Formula, System, Method, Remark, Result
bare zinc-blende ZnS(110), "etch step CCl4(g) → CCl3 (near the surface, with no covalent bond to it) + Cl (on 1 Zn), where the CCl3 is held as a cation (CCl4 breaking its C-Cl bond), surface unit cell of 1.22 nm²", rev-vdW-DF2//r2SCAN+rVV10, not checked against measurements, adsorption energy before reaction (negative if bound) -0.41 eV; reaction energy (from the separated reactants to the product) 0.45 eV
adsorbed SiI3N(C(CH3)(NCH3))(CH3) on Ni/Si-terminated (010) NiSi (b < a < c), -, RPBE//rev-vdW-DF2, "the same calculation in rev-vdW-DF2 missed its lab check; a lower, chelated state may have been missed; may include a sideways shift of the top layer, which this method favours", "formation energy (against CH4(g), NH3(g), SiH4(g), HI(g) and H2(g)) 3.18 eV"